Calculated properties

formula	case	method	remark	in-plane strain imposed via the basal lattice parameter (positive = tensile) [%]	in-plane misfit strain from the c lattice constant (tensile positive) [%]
rutile-type TiO2 with 2 substitutional Al on the Ti sublattice and 1 vacancy on the O sublattice per 8-formula-unit cell	lowest arrangement found, (101) film strained 50% of the way to the lattice of IrO2, space group P1	GGA-PBEsol	not checked against measurements; the film keeps a shear from its dopants' order	-0.83	3.51
rutile-type TiO2 with 2 substitutional Sc on the Ti sublattice and 1 vacancy on the O sublattice per 8-formula-unit cell	lowest-energy config. found, (110) film strained to match MoO2, s.g. Cm	GGA-PBEsol	not checked against measurements; for one orientation of the dopants; the film keeps a shear from its dopants' order	4.28	-8.86